Simulation summary

Compound	Symmetry	Case	Theory	Remark	Result
4H-carborundum	-	complex formed by a substitutional Cl impurity at the C site and a substitutional B impurity at the Si site, global-minimum configuration found for each charge state	DD-r2SCAN	not checked against measurements	trap level Et − Ev (+/0) 2.71 eV; pressure coefficient of ε(+1/0) − EV 6 meV/GPa; pressure dependence of the (+1/0) level depth below EC, d(EC − ET)/dP -3 meV/GPa
cubic strontium titanium oxide	Pm-3m, No. 221	substitutional Ga impurity at the Ti site	r2SCAN with HSE06 band edges	the host's gap is unsure; the carriers probably lie mostly on the host's atoms; this method missed its lab check	trap level Et − Ev (+/-) 0.43 eV; trap depth Ec − Et (+/-) 2.90 eV
hafnium zirconate	Pc, No. 7	complex formed by a vacant Zr site and a vacant O site, on the O sublattice with 1 Hf and 2 Zr neighbours, average bond length 2.11 Å, total magnetization 1 μB for q = +1 and 0 μB for q = 0, in a metastable structure at q = +1	HISS	this method missed its lab check	trap level Et − Ev (+/0) 1.48 eV; trap depth Ec − Et (+/0) 5.01 eV
o-hafnium dioxide	Pca2_1, No. 29	complex formed by a substitutional Ta impurity at the Hf site and a substitutional Sr impurity at the Hf site, global-minimum configuration found for each charge state	hybrid DFT (HSE06)	not checked against measurements	trap level Et − Ev (-/2-) 4.98 eV; pressure coefficient of ε(-1/-2) − EV 15 meV/GPa; pressure dependence of the (-1/-2) level depth below EC, d(EC − ET)/dP -6 meV/GPa
theta-aluminium oxide	-	substitutional N impurity at the O site, at the O site with 3 Al neighbors (average distance 1.79 Å), spin moment 0 μB in the +1 charge state and 1 μB in the 0 charge state	hybrid DFT (HSE06)	-	trap level Et − Ev (+/0) 1.31 eV; trap depth Ec − Et (+/0) 5.27 eV